Compound & Space group & Method & Result \\
\hline
Zr3Ti3SiAs2 & P-62m & r2SCAN & elastic constant C11 260 GPa; elastic constant C12 92.0 GPa; elastic constant C13 91.5 GPa; elastic constant C33 244 GPa; elastic constant C44 104 GPa \\
Ba2YGaS5 & P-1 & r²SCAN+rVV10 & elastic constant C45 -1.4 GPa; elastic constant C46 -2.4 GPa; elastic constant C56 0.9 GPa \\
Re4Si7 & Cm & r2SCAN & elastic constant C44 195 GPa; elastic constant C55 187 GPa; elastic constant C66 180 GPa; elastic constant C15 26.6 GPa; elastic constant C25 4.6 GPa; elastic constant C35 34.7 GPa \\
Gd2SiO5 & C2/c & r2SCAN & elastic constant C11 188 GPa; elastic constant C12 49.2 GPa; elastic constant C13 72.2 GPa; elastic constant C22 149 GPa; elastic constant C23 12.5 GPa; elastic constant C33 192 GPa \\